Computed values

We ran GGA-PBEsol on NbVRe2 [Fm-3m] and found that its bulk modulus is 291 GPa.
When LaAuSi [Pmmm] is calculated with GGA-PBEsol, the bulk modulus is 96 GPa.
When RbZnSb [P63/mmc] is calculated with GGA-PBEsol, the bulk modulus is 28 GPa.
We ran GGA-PBEsol on TaW3Mo4 [Pmm2] and found that its bulk modulus is 283 GPa.
When BaSrTe2O8 [R-3] is calculated with HISS+SOC, the bulk modulus is 38 GPa.
We ran MACE-MPA-0 (machine-learned potential) on Ta2S5 [C2/m] and found that its bulk modulus is 32 GPa.
When MgZnHg2S4 [I-42m] is calculated with GGA-PBEsol, the bulk modulus is 64 GPa.
When Ge2Sb2Se5 [R3m] is calculated with rVV10, the bulk modulus is 36 GPa.
When AgHg2ScSe4 [I-42m] is calculated with GGA-PBEsol, the bulk modulus is 54 GPa.
We ran GGA-PBEsol on VTa4 [R-3m] and found that its bulk modulus is 204 GPa.
We ran PBEsol+D3 on BiSeO [I4/mmm] and found that its bulk modulus is 85 GPa.
When GeSi4 [C2/m] is calculated with r²SCAN, the bulk modulus is 92 GPa.
When Ti2CO [P-3m1] is calculated with SevenNet-0 (machine-learned potential), the bulk modulus is 205 GPa.
We ran GGA-PBEsol on In2Ga2AlAs4P [Cm] and found that its bulk modulus is 66 GPa.
When Be2Zn2Te3S [Pm] is calculated with GGA-PBEsol, the bulk modulus is 59 GPa.
We ran HSE on Ba3In2Zn [P4/mmm] and found that its bulk modulus is 21 GPa.